[DD-RSH-CAM] ordered Sc0.125Al0.875N in Cm, Pb incorporated on the Al sublattice, ordered-alloy cell, site 2a, N coordination number 4, mean interatomic distance to these N atoms 1.91 Å: distance from the Pb atom to its nearest neighbour, N (charge -2) = 2.42 Å, displacement of the Pb atom from the lattice site (charge -2) = 0.25 Å, distance from the Pb atom to its nearest neighbour, N (charge -3) = 2.48 Å, displacement of the Pb atom from the lattice site (charge -3) = 0.39 Å